Calculated properties

Crystal	System	Functional	Remark	Principal ⁷⁵As hyperfine value (smallest in size) [MHz]	Principal ⁷⁵As hyperfine value (middle in size) [MHz]	Principal ⁷⁵As hyperfine value (largest in size) [MHz]
zinc-blende GaAs	Na_Ga defect, charge -1, spin 1/2, about C3v symmetry, nucleus: As with 3 Ga at 2.44 Å and 1 Na at 2.68 Å, with the most spin	hybrid DFT (HSE06)	the isotropic part lacks core polarization; in a test radical the isotropic part was over 25% off the all-electron value	-125	-125	467